Calculated properties

tetragonal K2BaTiS4 (potassium barium titanium sulfide) (I-42m) | r²SCAN+rVV10 | net magnetization: 0.00 Bohr magnetons per atom
MgZnP4 (P21/c) | r²SCAN+rVV10 | net magnetization: 0.00 Bohr magnetons per atom
hexagonal LiPt intermetallic (P-6m2) | GGA-PBE | net magnetization: 0.00 Bohr magnetons per atom
monoclinic C2 N2 Ni1 Zn1 (C2/c) | r²SCAN | net magnetization: 0.00 Bohr magnetons per atom